Crystal  Space group  System  Functional  Remark  Result
alpha-cristobalite GaPO4 (101)  -  -  DFT-r2SCAN  perhaps lowered by a distortion  surface energy per unit area 0.94 J/m^2
perovskite CeScO3  -  -  DFT-r2SCAN  the magnetic order is undecided  magnetic moment per atom 0.20 μ_B/atom
HfTi6Sn4  P6_3/mmc  -  DFT-r2SCAN  the magnetic order is undecided  magnetic moment per atom 0.05 μ_B/atom
Hf2Te3  R-3  -  DFT-r2SCAN  -  atomic volume 28.1 Å³/atom
SnGe4Te4Se  R3m  Si on Se's site  the study of a defect (r2SCAN, against HSE06's band edges)  -  defect formation enthalpy at mid-gap E_F under the growth conditions most favourable to the defect 1.80 eV
RbNdSe2  R-3m  -  the study of doping limits (r2SCAN+rVV10, against HSE06's band edges)  -  n-type pinning energy below the CBM -0.69 eV; p-type doping limit above the VBM 0.06 eV
Al2CS  I-42d  Zn on Al's site  the study of a defect (r2SCAN, against HSE06's band edges)  -  defect formation enthalpy at mid-gap E_F under the growth conditions most favourable to the defect 1.92 eV
weberite-type Ho3TaO7  -  -  DFT-HSE06  without spin-orbit coupling  n-type Fermi surface complexity factor N_v*K* from HSE06 1.1; smallest principal electron effective mass (HSE06) 0.80 m_e; HSE06 electron effective mass along the heaviest direction 3.37 m_e; minimum vertical separation between the two lowest conduction bands near the CBM (HSE06) 0.16 eV; assured electron complexity factor (HSE06) 1.1; assured conduction-band density of states effective mass at the HSE06 level 1.56 m_e
KIrS2  R-3m  -  r2SCANh  -  formation energy -0.93 eV/atom
MnFe14Ga  Pm-3m  -  DFT-r2SCAN  -  formation energy -0.01 eV/atom
Y5SnSe5  C2/m  -  DFT-r2SCAN  -  formation energy -1.92 eV/atom
SrAg2GeSe4  I222  -  r2SCAN+rVV10  -  bulk elastic modulus 45 GPa